Computed values

Task: estimate the PBEsol result for Ga7AlP8 (P3m1) (-3% biaxial strain in the (0001) plane).
Answer: average volume per atom 19.2 Å3/atom

Q: What does EAM (force field) give for W5Mo2 (Fmmm) (+3.6% uniaxial strain along [010])?
A: The average volume per atom is 16.1 Å3/atom.